compound  space group  theory  remark  magnetization M [μB/atom]
orthorhombic CsGdCdSe3  Cmcm, No. 63  PBE+D3  in its own antiferromagnetic order  0.00